Simulation summary

| formula | symmetry | method | rms displacement of Co along c at 298 K [Å] | 298 K rms displacement ⟨u_⊥c²⟩^(1/2) of cobalt atoms [Å] | rms displacement of Nb along c at 298 K [Å] | 298 K rms displacement ⟨u_⊥c²⟩^(1/2) of niobium atoms [Å] | rms displacement of S along c at 298 K [Å] | 298 K rms displacement ⟨u_⊥c²⟩^(1/2) of sulfur atoms [Å] |
|---|---|---|---|---|---|---|---|---|
| CoNb$_3$S$_6$ | P6$_3$22, #182 | DFT (r2SCAN) | 0.076 | 0.084 | 0.067 | 0.061 | 0.071 | 0.070 |